r2SCAN+U run on MgMnH2F6 (space group P21/c) finished: formation enthalpy = -2.7 eV per atom
PBEsol run on HgBaTl2F6 (space group R3) finished: ρ_calc = 6.81 g/cm3
r2SCAN+rVV10 run on LiH5TeO6 (space group P1) finished: ρ_calc = 3.46 g/cm3, ΔE vs. competing phases = 32 meV/atom, cohesive energy per atom = 3.75 eV per atom
r2SCAN run on InBaLiSb2 (space group P3m1), NM calculation finished: formation enthalpy = -0.8 eV per atom
r2SCAN run on RuNb3 (space group Cmmm) finished: ρ_calc = 9.33 g/cm3, ΔE vs. competing phases = 156 meV/atom, cohesive energy per atom = 6.48 eV per atom, density of states at the Fermi energy = 0.91 per eV per atom
HSE06 run on Cu2SrSiSe4 (space group Ama2) finished: calculated E_gap = 2.5 eV
PBEsol run on MnKF4 (space group P-1) finished: net magnetic moment μ = 0.0 μB per atom
r2SCAN run on MgPbF6 (space group R-3) finished: net magnetic moment μ = 0.0 μB per atom
r2SCAN+rVV10 run on NiMgBr4 (space group R-3m) finished: calculated minimum vertical gap between the valence and conduction bands = 2.48 eV
r2SCAN run on ZnNi2LaSi (space group I4mm) finished: shear modulus = 20 GPa, Young modulus = 55 GPa
r2SCAN run on Ba3CdN (space group Cmcm) finished: ρ_calc = 5.07 g/cm3, cohesive energy per atom = 2.78 eV per atom, density of states at the Fermi energy = 0.468 per eV per atom
r2SCAN run on CrH(NH2)2 (space group C2/c) finished: formation enthalpy = -0.4 eV per atom
r2SCAN run on FeCu4Ge2S7 (space group C2) finished: net magnetic moment μ = 0.0 μB per atom
r2SCAN+rVV10 run on perovskite MnRbF3 (space group Pm-3m) finished: net magnetic moment μ = 0.0 μB per atom
HSE06 run on PdZnF6 (space group R-3) finished: calculated minimum vertical gap between the valence and conduction bands = 3.93 eV, ρ_calc = 4.65 g/cm3, ΔE vs. competing phases = -81 meV/atom; vs lab value: density 4.9 g/cm³ (LiSbF6 type, X-ray)
PBE run on Ta2MgO6 (space group P42/mnm) finished: formation enthalpy = -2.9 eV per atom